DFT results

Within ωB97M-V//ωB97X-D3(BJ), the gas-phase dissociation SiF(OMe)2⁺ → Si(OMe)2 + F⁺ (remark: not checked against measurements) is found to have a dissociation energy at 0 K of 15.02 eV. The reaction In* + 3 F* + CH4(g) → In vacancy + InF2(CH3)(g) + HF(g) at a top In atom (originally bonded to 3 O and 3 F) on fluorinated In2O3(111) surface of the bixbyite phase at a F coverage of 3.4 nm⁻² (1.78 nm² cell) was studied in ωB97M-V//r2SCAN+rVV10 (remark: r2SCAN+rVV10 missed its lab check on which materials etch), where its energy change of the overall reaction per etched atom equals 7.02 eV.